Calculated properties

OH-terminated SiO2(101) (α-cristobalite, single silanols, 4.9 OH nm⁻²), etch step (*NH)Si(CH3)3 + H2O(g) → *NH2 + Si(CH3)3(OH)(g) (H2O breaking the last Si-N back bond), 1.63 nm² cell / rev-vdW-DF2//r2SCAN+rVV10 (remark: not checked against measurements; a better way to the gas may need less) / E_des of the gaseous product: 0.62 eV
zinc-blende Si0.5Ge0.5, Co_i, an ordered alloy, charge +1, spin 1, about Td symmetry, nucleus: Co with 4 Si at 2.45 to 2.46 Å and 6 Ge at 2.80 to 2.81 Å, part of the defect and with the most spin / hybrid DFT (HSE06) (remark: transition-metal guests' couplings missed their lab check; the orbital term is left out, and may be large) / smallest-magnitude principal value of the ⁵⁹Co hyperfine tensor: -123 MHz / cobalt-59 hyperfine coupling tensor eigenvalue with the second-largest absolute value: -123 MHz / ⁵⁹Co principal hyperfine coupling constant of largest magnitude: -123 MHz / core-polarisation part of A_iso(⁵⁹Co): -233 MHz
Co diffusion along the Σ17 (410)[001] symmetric tilt grain boundary in fcc Cu / DFT-PBEsol (remark: the same calculation in r2SCAN missed its lab check) / [001] diffusion activation energy, migration plus any defect formation: 0.57 eV / [1-40] diffusion activation energy, migration plus any defect formation: 1.38 eV
monoclinic HfO2 (P2_1/c), Zr_Hf-S_O complex, charge +1, spin 1/2, on the O site with 3 Hf at a mean 2.08 Å, about C1 symmetry, nucleus: O with 1 Zr at 2.06 Å and 2 Hf at 2.10 to 2.15 Å, 3.0 Å from the atom with the most spin / hybrid DFT (HSE06) (remark: this charge is never the stable one) / isotropic ¹⁷O HFCC: -6.12 MHz / anisotropic ¹⁷O hyperfine coupling constant b (A∥ = a + 2b): -3.86 MHz / nuclear quadrupole coupling constant of ¹⁷O: 1.76 MHz / quadrupole asymmetry parameter: 0.55 / Voronoi spin population of the atom: 0.026 electrons / net s-electron spin within the atom's projector augmented-wave sphere: 0.001 electrons
w-AlN, Va_N-Ge_Al complex, charge -3, spin 1/2, about Cs symmetry, nucleus: Ge with 3 Al at 2.34 to 2.37 Å, part of the defect and with the most spin / PBEsol on HSE06 geometries / C_Q(⁷³Ge): -98.6 MHz / Voronoi spin population of the atom: 0.339 electrons
(100) silicon with a 2×1 dimer reconstruction and every dimer atom singly Cl-terminated, etch step ClF(g) → Cl (on the site's neighbour Si and a further Si) + F (on the site's own Si), with the surface's Si-Si parted, and Si-Cl formed (the first reaction of ClF near the Si-Si dimer bond of (*Si)2(*SiCl)SiCl), 1.18 nm² cell / HSE06-D3(BJ)//r2SCAN+rVV10 (remark: r2SCAN+rVV10 missed its lab check on barriers; a state is metallic, and so sensitive to the k-mesh; another bond may react more easily; its electronic state is in doubt) / E_act (adsorbed reactants → TS): 1.12 eV / energy of the transition state with respect to the infinitely separated reactants: 0.95 eV / ΔE‡_overall (maximum of E_j − E_i with state j after state i): 1.12 eV
the aqueous cleavage of the Si-Ge bond of Si(OH)3-Ge(GeH3)3 (a cluster model of SiGe) by OH⁻, 3 further explicit waters, etchant at 1 mol/L, associative path / ωB97M-V/C-PCM//B3LYP-D4 (remark: this method missed its lab check) / ΔG_RC relative to isolated reactants (T = 25 °C): -22.1 kJ mol⁻¹ / free energy of the Si–O bond-forming transition state TS1 relative to the isolated reactants at 25 °C: 27.3 kJ mol⁻¹ / relative free energy ΔG of the adduct IM1 at 25 °C (separated reactants taken as zero): -16.3 kJ mol⁻¹ / G_rel of intermediate 2 after bond scission and attachment of a new group to the center (25 °C, reference: separated reactants): -78.5 kJ mol⁻¹ / relative Gibbs energy of the third transition state (hydrogen transfer, 25 °C, separated reactants = 0): -40.7 kJ mol⁻¹ / Gibbs free energy of the product complex relative to the separated reactants at 25 °C: -87.0 kJ mol⁻¹
indium zinc oxide (amorphous, 1 In per 2 Zn), Zn atom (bonded to 4 O; 2.46 Å from the defect) at interstitial H (charge +1; as a hydroxyl; nearest metals Zn at 2.4 Å, Zn at 2.4 Å, Zn at 2.5 Å, Zn at 2.6 Å and In at 2.6 Å) / DFT (r2SCAN) (remark: not checked against measurements; a learned potential made the glass; without the cell's charged background, about 0.2 eV higher per unit of positive charge; with the core hole its sign may differ) / initial-state Zn 1s binding energy relative to the average for zinc in the defect-free film: 0.43 eV / initial-state chemical shift of the Zn 1s XPS binding energy from the same atom's defect-free value: 0.38 eV